Simulation summary

Q: What does a collision-limit estimate on CCSD(T)//PBE0-D3(BJ) with Lindemann falloff give for the gas-phase reaction AlH2(MeCp) → AlH2 + MeCp (remark: not checked against measurements)?
A: The log10 of the upper-bound first-order rate constant (s⁻¹) at 300 °C under 100 Pa of N2 is -11.1.

Task: estimate the a collision-limit estimate on r²SCAN-D4//PBE0-D3(BJ) with Lindemann falloff result for the gas-phase reaction Al(CH3CH(CH2)CH3)I2 → AlI2 + CH3CH(CH2)CH3 (remark: not checked against measurements).
Answer: log10 of the upper-bound first-order rate constant (s⁻¹) at 300 °C under 100 Pa of N2 -6.5

Task: estimate the a collision-limit estimate on PBE0-D3(BJ) with Lindemann falloff result for the gas-phase reaction RuOF2 → RuF2 + O (remark: not checked against measurements; a ground state's spin is unsure; spin-orbit coupling is treated only roughly; the products need a change of spin).
Answer: log10 of the upper-bound first-order rate constant (s⁻¹) at 300 °C under 100 Pa of N2 -21.9

Task: estimate the a collision-limit estimate on CCSD(T)//PBE0-D3(BJ) with Lindemann falloff result for the gas-phase reaction Cl2 → 2 Cl (remark: not checked against measurements).
Answer: log10 of the upper-bound first-order rate constant (s⁻¹) at 300 °C under 100 Pa of N2 -13.7